Simulation summary

compound & space group & system & theory & harmonic average of the effective mass of holes over crystal directions [mₑ] & strain-induced change in total energy [meV per atom] & average in-plane stress (σ$_{xx}$ + σ$_{yy}$)/2 (tensile > 0) [GPa] \\
\hline
W$_{3}$MoSe$_{8}$ & P$\bar{6}$m2, #187 & -1% biaxial strain in the (0001) plane & GFN1-xTB (tight binding) & 0.870 & 2.237 & -1.939 \\